First-principles data

* Zr2Cu2GeSiSb2 (P-4m2), neutral Cu-on-Zr antisite, 32-atom cell: HSE06 hybrid DFT average DOS within approximately ±0.4 eV of the Fermi level 0.254 states/eV per atom
* Ag8In5Ni (No. 6), point defect V_In^{0} (site 5 of 5), 28-atom cell: HSE06 hybrid DFT average DOS within approximately ±0.4 eV of the Fermi level 0.288 states/eV per atom
* C11b Cr2Al (I4/mmm), Ge substituting for Al, 1 in 9: r2SCAN meta-GGA average DOS within approximately ±0.4 eV of the Fermi level 0.714 states/eV per atom
* AsCo3O8 (No. 166): HSE06 hybrid DFT (remark: doubtful: the run may have ended in a false, metastable or unconverged electronic or spin state) average DOS within approximately ±0.4 eV of the Fermi level 0.129 states/eV per atom, spin polarization around the Fermi energy -98.92 %, highest spin moment of any atom 0.399 Bohr magnetons
* ordered CaRhSn0.5Si0.5N (No. 11): HSE06 hybrid DFT average DOS within approximately ±0.4 eV of the Fermi level 0.144 states/eV per atom
* γ-O5Ti3, point defect Rh_Ti (site 1 of 2), 1 in 12: MGGAC average DOS within approximately ±0.4 eV of the Fermi level 0.554 states/eV per atom
* AgAuCaPd (No. 119), point defect Cd_Au, 1 in 8: DFT (PBEsol) average DOS within approximately ±0.4 eV of the Fermi level 0.283 states/eV per atom
* Hf2MoZn2 (No. 65): DFT (PBEsol) average DOS within approximately ±0.4 eV of the Fermi level 0.760 states/eV per atom